Computed values

| compound | space group | system | functional | remark | result |
|---|---|---|---|---|---|
| PbMg2CdTeSSe2 | P1 | - | DFT-r2SCAN | - | volume 29.6 Å³ per atom |
| BiRhCl6 | C2 | - | RS-DDH+SOC | - | calculated band gap 3.30 eV |
| indium gallium selenide (InGaSe3) | P63/mmc | - | DFT-PBEsol | - | elastic constant C44 26.08 GPa; Poisson's ratio (Hill average) 0.377 |
| ZrOsGa intermetallic | P-62m | - | DFT-PBEsol | - | bulk modulus 205 GPa |
| MgNb2Rh3 | P4/mmm | - | PET-OMat-S (machine-learned potential) | - | bulk modulus 158 GPa |
| hafnium tantalum niobium carbide (HfTa2NbC4) | P4/mmm | - | DFT-PBEsol | - | elastic constant C33 690.3 GPa; elastic constant C44 181.7 GPa; Poisson's ratio (Hill average) 0.218; longitudinal speed of sound in a polycrystal 6.913 km/s; transverse speed of sound in a polycrystal 4.150 km/s; elastic Debye temperature 610.1 K |
| Mg3NiSc4 | Im-3m | - | BEEF-vdW | - | bulk modulus 57 GPa |
| vanadium aluminum fluoride (VAl2F4) | I4/mmm | - | DFT-PBEsol | - | net magnetic moment 0.32 μB per atom |
| AlB3N3P | R3m | - | AM05 | - | volume 8.4 Å³ per atom |
| yttrium osmium aluminum boride (YOs2Al2B) | P4/mmm | - | DFT-PBEsol | - | formation energy -0.49 eV per atom |
| ordered K0.5Na0.5MgBi | P4mm | - | r2SCANh | - | calculated band gap 1.11 eV |
| In3GaNAs3 | P3m1 | - | r2SCAN+SOC | - | formation energy -0.16 eV per atom |
| Hg3ZnSe2Te2 | Pmm2 | - | DFT-r2SCAN | - | volume 30.6 Å³ per atom |
| ordered Hf0.75Ti0.25S2 | C2/m | - | DFT-HSE06 | - | calculated smallest direct gap 0.945 eV |
| GaAlN2 | R3m | -1% biaxial strain in the (10-10) plane | DFT-PBEsol | without LO-TO splitting | highest zone-center phonon frequency 792 cm⁻¹ |
| ZrTiRh intermetallic | P4/nmm | - | HSE03 | without LO-TO splitting | highest zone-center phonon frequency 323 cm⁻¹ |